Task: estimate the r²SCAN result for orthorhombic CaHfO3 in Pnma, no. 62.
Answer: crystal density 6.97 g cm⁻³, energy above the lowest-energy combination of other phases -38 meV/atom and cohesive energy per atom 7.05 eV/atom

Task: estimate the r²SCAN result for NiPd6Ga2 in Fmmm, no. 69.
Answer: site magnetic moment (max.) 0.89 Bohr magnetons, μ_0M_s 0.00 T, spin polarization ratio at the Fermi energy (absolute value) 0.00 % and energy change from FM to the most stable non-FM ordering -23 meV per magnetic atom

Task: estimate the r²SCAN result for the (11-2) facet of PrPt8P2 in C2/m, no. 12.
Answer: workfunction 4.9 eV

Task: estimate the r²SCAN result for ordered Sr0.25Ca0.75O in Pm-3m, no. 221.
Answer: magnetic moment 0.0 μB per atom